First-principles data

Crystal	Space group	Method	Result
Pb₈Te	I4/mmm, #139	r²SCAN	net moment 0.00 μB per atom
ZrPt₈(110)	I4/mmm, #139	r²SCAN	work function 5.39 eV